formula	case	functional	remark	result
reaction acac* → CH3C(O)CHC(CH2)O* + H* on Si-terminated IrSi(011) (axes b < a < c)	acac: acetylacetonate	r²SCAN+rVV10//rev-vdW-DF2	not checked against measurements	reaction energy with each species adsorbed separately -0.55 eV
elementary step CH2C(O)CHCC* + * → CCCHCO* + CH2* on Ru(10-11)	-	harmonic transition-state theory on RPBE//rev-vdW-DF2	-	log10 kf(200 °C) in s⁻¹ 3.2; log10 kf(300 °C) in s⁻¹ 4.9; log10 kf(400 °C) in s⁻¹ 6.2; log10 of the reverse reaction rate per site in s⁻¹ at unit coverages and 300 °C 4.2
periclase (magnesium oxide)	interstitial Cr (Cr(i))	r2SCAN	-	nearest-neighbor Cr-O distance (charge state +3) 1.90 Å; nearest-neighbor Cr-O distance (charge state +2) 1.91 Å; nearest-neighbor Cr-O distance (charge state +1) 1.91 Å; nearest-neighbor Cr-O distance (charge state 0) 1.88 Å
amorphous Al2O3 with 7.2 OH per nm²	reaction C3H9OSi* + H* → C3H10OSi at a full inhibitor layer of (dimethylamino)trimethylsilane (bound by SiMe3(NMe2) + H* → SiC3H9* + C2H7N; 2.7 per nm²), 1.11 nm² cell	ωB97M-V//r²SCAN+rVV10	r2SCAN+rVV10 missed its lab check on layers' densities and losses; one patch of a glass that a learned potential made; the slab has a lower form	activation energy 0.60 eV; ΔEr (products adsorbed on the surface) 0.38 eV; ΔE_rxn to the separated products 1.65 eV; gaseous product desorption energy 1.27 eV
alpha-quartz silica	interstitial Pt (Pt(i)), net spin 1 μB at charge -1 and 0 μB at charge -2, in a metastable form at charge -1	r2SCAN	one charge is never the lowest (negative U); such values missed their lab check	full width at half maximum of the emission band at 0 K for electron capture at charge -1 0.53 eV; PL FWHM (0 K, hole capture, initial charge -2) 0.50 eV
gas-phase adduct of MoF5 with HI preceding protonolysis to MoF4I and HF	doublet	PBE0-D3(BJ)//ωB97X-D3(BJ)	not checked against measurements	H(298 K) − ΣH(free reactants, 298 K) -21.9 kJ mol⁻¹
amorphous 3:1:1 indium-gallium-zinc oxide	O atom (bonded to 2 In and 1 Ga; 3.65 Å from the defect) at an O vacancy (charge +2; the missing O was bonded to 3 In; nearest metals In at 2.6 Å, In at 2.6 Å, In at 2.7 Å, In at 3.1 Å and In at 3.5 Å)	r2SCAN	not checked against measurements; a learned potential made the glass; without the cell's charged background, about 0.2 eV higher per unit of positive charge; with the core hole its sign may differ	O 1s BE shift (initial state only) vs. mean O BE of the defect-free film 0.71 eV; O 1s BE shift (initial state only, same atom, defective minus pristine) 0.45 eV
bare amorphous InGaZnO4	reaction Hf(NMe2)3* → Hf(NMe2)2* + NMe2* (further dissociation; following Hf(NMe2)4 → Hf(NMe2)3* + NMe2*; the grafted Hf is bonded to two O of the surface), 1.16 nm² cell	r²SCAN+rVV10	one patch of a glass that a learned potential made; other bonds change too; the initial surface has a lower form	ZPE contribution to the reaction energy ΔE 0.02 eV
Al(CH3CH(CH2)CH3)Br2 adsorbed on Al-terminated Al3Ti(110)	-	rev-vdW-DF2	-	vibrational zero-point energy change accompanying adsorption -0.02 eV; net adsorbate charge (Bader partitioning of the electron density) -1.09 e; change in work function due to adsorption of one adsorbate per 1.4 nm² 0.27 eV; largest harmonic frequency of the adsorbed species 2988 cm⁻¹
amorphous In-Ga oxide (In:Ga = 1:5)	In atom (with a share of the trapped electrons; neighbours O at 2.09, 2.21, 2.27 and 2.51 Å; nearest metal In at 2.77 Å; 4.6 Å from the defect) at interstitial H (charge -1; as a hydroxyl; nearest metals Ga at 2.4 Å, Ga at 2.7 Å, In at 2.7 Å, Ga at 2.9 Å and Ga at 3.6 Å)	HSE06 on r²SCAN geometries	such values missed their lab check, which had only other elements; a learned potential made the glass; metals trap two of the electrons, and in HSE06 such forms are almost never as stable as charge +1; includes a lasting rearrangement of the glass	¹¹⁵In quadrupolar coupling constant C_Q -405 MHz; quadrupole asymmetry parameter η 0.28
the Al-terminated θ-CuAl2(110) / 4 atomic planes of bcc Ta(110) / Al-terminated θ-CuAl2(110) junction	listed from the bottom up, matched at 4:10:4 surface cells, strained by up to 1.8%, each crystal's close-packed rows turned from the last one's by 3° then 3°	RPBE	the same calculation in r2SCAN missed its lab check; an idealized interface; a layer is distorted or partly rebuilt; a lower structure may exist	work of adhesion Wad between the Ta layer and the top CuAl2 layer 2.66 J/m^2
Al2O3 on InGaZnO4 (both amorphous)	O atom (bonded to 3 Al at 1.77 to 1.82 Å; 1.4 Å into the amorphous Al2O3 from the interface) in a stack	HSE06 ΔSCF	atoms' shifts narrowly missed their lab check; one small model of the interface; the band offset between the layers probably has the wrong sign	O 1s XPS peak shift towards higher binding energy from the average position inside the amorphous InGaZnO4 1.26 eV
*CHCHC → *CCHC + *H on Al3Ta(110) (Al-terminated)	-	RPBE//rev-vdW-DF2	not checked against measurements	reaction energy with each species adsorbed separately 0.83 eV
amorphous 5:1:6 indium-gallium-zinc oxide	O atom (bonded to 2 In and 1 Zn; 3.42 Å from the defect) at interstitial H (charge +1; as a hydroxyl; nearest metals Zn at 2.6 Å, Zn at 2.6 Å, In at 2.6 Å, Zn at 2.8 Å and Zn at 2.8 Å)	LAK on r²SCAN geometries	such values missed their lab check; a learned potential made the glass; includes a lasting rearrangement of the glass	¹⁷O NMR quadrupolar coupling parameter C_Q 4.62 MHz
hydrogen-terminated 4H-SiC(0001) with one Si-H bond per top-layer Si atom	etch step (*C)2SiH2 + H(g) → (*C)SiH3 + *C• (H• breaking the Si-C back bond, from the Si side; once the site has reacted with 1 H2), 0.98 nm² cell	RPBE//r²SCAN+rVV10	not checked against measurements; on the hexagonally stacked one of this polytype's two terraces; other bonds change too	ΔE (separated reactants → product) -0.20 eV
bare TiN(100)	full inhibitor layer of pyrrole (bound by pyrrole → C4H4N* + ½ H2), 1.78 nm² cell, 3.9 molecules per nm²	optB88-vdW//r²SCAN+rVV10	r2SCAN+rVV10 missed its lab check on layers' densities and losses	mean energy of reaction per molecule -1.10 eV; ΔE_rxn for re-adsorbing the most weakly bound molecule -1.06 eV